compound	system	functional	principal ¹³C hyperfine value (smallest in size) [MHz]	principal ¹³C hyperfine value (middle in size) [MHz]	principal ¹³C hyperfine value (largest in size) [MHz]	core-polarization part of the isotropic ¹³C hyperfine coupling [MHz]
diamond (C)	Be_C-Vac_C pair, charge -1, spin 1/2, about Cs symmetry, nucleus: C with 3 C at 1.50 to 1.51 Å, with the most spin	DFT-HSE06	173	173	348	-66.1
4H-CSi	As_Si-Mg_Si pair, 4H polytype, charge +1, spin 1, on the hexagonal site of Si and the quasi-cubic site of Si, about Cs symmetry, nucleus: C with 4 Si at 1.88 to 1.89 Å, 2.88 Å from the atom with the most spin, mean of 2 alike	DFT-HSE06	4.16	4.28	14.1	-3.54